Calculated properties

With DFT (r2SCAN), we obtain for In2RaPo4 (P4/nbm) a density of 7.16 g/cm³, a formation energy with respect to competing phases of -45 meV per atom and an E_coh per atom of 2.91 eV atom⁻¹. With PBEsol+DMFT at 600 K, paramagnetic, we obtain for MnB2O4 (I422) (double counting: following, kelvin: 600) a DMFT band gap in the paramagnetic phase of 6.6 eV, a largest persistent on-site moment along one axis in the paramagnetic DMFT solution of 4.9 μ_B and a largest unscreened (instantaneous) local moment along one axis within DMFT of 4.91 μ_B. Calculations on Y2CoRu3Si4 (P-4m2) with DFT (r2SCAN) yield an E_form of -0.90 eV atom⁻¹. Calculations on L10 PdNi with DFT (PBE) yield an E_form of 0.03 eV atom⁻¹. Calculations on ZnIn2Se4 (I-4) with hybrid DFT (HSE06) yield a calculated smallest direct band-gap energy Eg,dir of 1.95 eV. Experimentally, ZnIn2Se4 (I-4) has a smallest direct gap of 1.82 eV (thiogallate, 300 K, optical). Calculations on Ba2PdO2I2 (I4/mmm) with r2SCAN+rVV10 yield an atomic volume of 25.8 Å³/atom. Calculations on SiO2 (silicon(IV) oxide) (P21) with DFT (r2SCAN) yield a net spin moment of 0.00 Bohr magnetons per atom. Calculations on V2SF2 (R3m) with DFT (r2SCAN) yield an E_form of -2.18 eV atom⁻¹.